Simulation summary

Compound	Symmetry	Case	Functional	Remark	Result	experiment
Fe2 Ni1 O4	Fd3̄m, No. 227	5 GPa	GGA-PBE	-	DOS near E_F (about ±0.4 eV) 0.800 states/eV per atom; spin polarization near E_F -88.63 %; largest atomic spin magnetic moment 1.145 μ_B	Fe2 Ni1 O4 (inverse spinel, Fd-3m) at ambient pressure: ordered moment 4.86 μB (for Fe, tetrahedral A site, neutron diffraction)
BiSbTe3	R3m	-	LDA	doubtful: the gap is so narrow that the bands may be crossed or inverted	theoretical band gap 0.05 eV	-
Nb2 O9 Pb3 Zr1	Pm, No. 6	-	GGA-PBE	-	DOS near E_F (about ±0.4 eV) 0.302 states/eV per atom	-
ordered Hf₀.₅Ti₀.₅N	P4/mmm, No. 123	-	PET-OMat-S (machine-learned potential)	-	cell volume per atom 10.8 A^3/atom	-
Ag1 Au2 Sn1	F4̄3m, No. 216	-	GGA-PBEsol	without LO-TO splitting	highest optical phonon frequency at Γ 122 cm^-1	-
Sc3RuIr2P3	Amm2	+1% biaxial strain in the (010) plane	LDA	-	DOS near E_F (about ±0.2 eV) 0.504 states/eV per atom; energy relative to the unstrained structure 3.426 meV atom⁻¹; mean biaxial stress (tension positive) 3.753 GPa	-
N2 Ti1 W3	Imm2, No. 44	-	AM05	-	cell volume per atom 11.8 A^3/atom	-
Ba2ZrTiO6	P4/mmm	-2% uniaxial strain along [001]	rigid-ion Morse (force field)	-	cell volume per atom 13.6 A^3/atom	-
Au1 Fe3	Pm3̄m, No. 221	-	LDA	doubtful	⟨v_F⟩ 3.035 10⁵ m/s	-
F4 Fe1 Li1 Na1	Imma, No. 74	-	PBE+U	-	largest atomic spin magnetic moment 3.780 μ_B	-
C2 N4 Nb4 Ta1 V1	Cm, No. 8	-	LDA	-	DOS near E_F (about ±0.4 eV) 0.484 states/eV per atom	-
RuCoSi4	P4/mmm	-	GGA-PBEsol	-	wavenumber of the lowest-lying optical phonon at the Brillouin zone centre (negative if imaginary) 144.1 cm^-1	-
Co3 Mn3 S8	R3̄m, No. 166	-	GGA-PBE	-	cell volume per atom 15.5 A^3/atom	-
ordered GeS₀.₂Te₀.₈	I4/mmm, No. 139	-	GGA-PBE	-	density 5.808 g/cm^3; ⟨d_NN⟩ 2.846 Å; a-axis length 4.189 Å; cell parameter along the c axis 29.52 Å; ⟨d⟩ from the Ge site to its 6 NNs 2.962 Å	-
Al3 C5 Hf3	P6₃/mmc, No. 194	-	r²SCAN	-	a-axis length 3.314 Å; cell parameter along the c axis 27.35 Å; density 8.636 g/cm^3; ⟨d_NN⟩ 2.123 Å	-
Sr2ZrTiO6	P4/mmm	-	MACE-MPA-0 (machine-learned potential)	-	cell volume per atom 13.5 A^3/atom	-
rosiaite (PbSb₂O₆)	-	1.5 GPa	GGA-PBE	without LO-TO splitting	highest optical phonon frequency at Γ 628 cm^-1	-
ordered Ge₀.₈₇₅Sn₀.₁₂₅	P3m1, No. 156	(0001)-plane biaxial strain: +3%, cell clamped out of plane	GFN1-xTB (tight binding)	-	energy relative to the unstrained structure 19.20 meV atom⁻¹; mean biaxial stress (tension positive) 3.764 GPa	-
kesterite-type Cu₂MnSnS₄	-	-	GGA-PBE	doubtful	DOS near E_F (about ±0.2 eV) 0.069 states/eV per atom; spin polarization near E_F 1.48 %	-
Al9 Ta2 Ti1	Fmmm, No. 69	+0.5% (001) biaxial strain	EAM (force field)	-	energy relative to the unstrained structure 0.389 meV atom⁻¹; mean biaxial stress (tension positive) 0.723 GPa	-
Al2 As5 B2 Ga1	Imm2, No. 44	uniaxial strain ∥ [100]: -3%	mBJ	-	harmonic mean of the directional hole effective masses 0.297 mₑ	-
Al3 In2 N3 Sb2	Cm, No. 8	-	PET-OMAD-S (machine-learned potential)	without LO-TO splitting	highest optical phonon frequency at Γ 672 cm^-1	-
H2 K1 O3 P1 Te1	Cm, No. 8	uniaxial [010] strain of +2.4%, laterally clamped	r²SCAN	-	theoretical band gap 3.53 eV	-
TbNiSb	F-43m	on the lattice of ScNiSb	GGA-PBE	-	total magnetic moment per atom 2.00 μB/atom	-
InAlPSb	R3m	+2% biaxial strain in the (0001) plane	r²SCAN	-	energy relative to the unstrained structure 8.730 meV atom⁻¹; mean biaxial stress (tension positive) 2.477 GPa	-
zinc blende GaBi	-	uniaxial strain ∥ [110]: -0.5%	GGA-PBEsol	-	cell volume per atom 31.6 A^3/atom	-
As2 Cd1 Sr1 Zn1	P3m1, No. 156	+3% (0001) biaxial strain	SevenNet-l3i5 (machine-learned potential)	without LO-TO splitting	highest optical phonon frequency at Γ 161 cm^-1	-
CsCl-type CoAl	-	-	PW91	-	cell volume per atom 11.6 A^3/atom	-
WMoTe4	Cm	+1.6% uniaxial strain along [010], other dimensions held	rev-vdW-DF2	-	⟨d_NN⟩ 2.733 Å; shortest W nearest-neighbour distance 2.731 Å; distance from tungsten to the furthest atom in its first coordination sphere 2.746 Å	-
ZrSeTe	-	sheet, +2% uniaxial strain in its plane, at right angles to a shortest lattice vector, other dimensions held	r²SCAN	-	theoretical band gap 0.00 eV	-
Ge1 Hf1 O8 Si2	Immm, No. 71	at the lattice parameters of HfSnSi₂O₈	HSE03	-	theoretical band gap 3.47 eV	-
C2 Hf1 Si1	R3m, No. 160	-	TPSS	doubtful	electron effective mass m* 0.46 mₑ	-